Computed values

With r²SCAN, we obtain for a gold dopant on a silver site in AgAl6 (space group #148) (1 in 4) an electronic density of states near the Fermi level (within about 0.4 eV) of 0.356 states/eV per atom.
With GGA-PBE, we obtain for Mg2Sn2As3 (space group #160) an electronic density of states near the Fermi level (within about 0.4 eV) of 0.374 states/eV per atom.
With r2SCAN+rVV10, we obtain for a zirconium dopant on a hafnium site in HfMoC (space group #156) (1 in 9) an electronic density of states near the Fermi level (within about 0.4 eV) of 0.520 states/eV per atom.
Calculations on a bromine dopant on a selenium site in a sheet of NbSSe (8.33% Br) with GGA-PBEsol yield an electronic density of states near the Fermi level (within about 0.4 eV) of 0.611 states/eV per atom.